According to HSE06, ordered Rb0.5K0.5CaSb (P4mm, tetragonal) has a cell parameter a of 5.366 Å, a c of 8.420 Å, a calculated density of 3.070 g/cm³, a mean nearest-neighbour distance of 3.327 Å and a mean shortest distance from Rb to any other atom of 3.657 Å. According to r2SCAN, the Se_S defect (4-fold site) in AlS8V4 (F-43m, cubic) (1/16 substitution) has a D(E) averaged from about 0.4 eV below to about 0.4 eV above EF of 0.300 states/eV per atom, a spin polarisation in the vicinity of the Fermi level of -35.90 %, a total spin magnetic moment of the cell of 10 μB and a largest single-site spin moment (m_max) of 1.344 μB. At the r²SCAN+rVV10 level, ordered Sn1.5Si0.5S3 (R3, rhombohedral) (remark: doubtful: it relaxed to a cell whose proportions differ from the given one's by over 8%) shows a mean atomic volume of 24.0 Å³ per atom. At the PBEsol level, the Nb_Ti defect in MoSiTi (P31m, trigonal) (1/9 substitution) shows a substitutional energy of 0.11 eV. According to HSE06, AgAl2CuS4 (I-42m, tetragonal) has a computed maximum bandgap in the neighbourhood of the Fermi energy of 2.610 eV and a computed energy of the lowest unoccupied state relative to the highest occupied state of 2.610 eV. According to LDA, Al4InN6Sc (Cm, monoclinic) has a hole effective mass (harmonic mean over directions) of 1.119 m_0. At the HISS level, Zr8Zn7Cu (Fd-3m) (far pair) shows a D(E) averaged from about 0.4 eV below to about 0.4 eV above EF of 0.437 states/eV per atom. At the r²SCAN+SOC level, a neutral Pt-on-Mg antisite in MgPt2 (I41/amd) (24-atom cell, Mg-rich) (remark: doubtful: it includes the strain energy of another functional's geometry) shows a formation energy of 2.59 eV. According to r²SCAN+D3(BJ), the Li_i^{×} defect in ordered InSe0.75S0.25 (Pmm2, orthorhombic) (32-atom supercell, elemental reference states) (remark: doubtful) has a formation energy of -0.66 eV. According to r2SCAN, the Zr_Cu defect in stannite-type Cu2S4SnZn (1/10 substitution) (remark: doubtful: the moment doesn't fit the electron count, so bands are partly filled on this k-mesh) has a total spin magnetic moment of the cell of 0.869 μB and a largest single-site spin moment (m_max) of 0.208 μB. At the r²SCAN+D3(BJ) level, Ti2VS4Te2 (C2/m) shows a net magnetization of 0.23 Bohr magnetons per atom. At the PBEsol level, the Cu_Co^{×} defect in Ag3Co2CuSn2 (R-3m, rhombohedral) (32 atoms per supercell) shows an average outward displacement of the defect's nearest neighbors of 0.013 Å and a largest displacement of a host atom of 0.354 Å.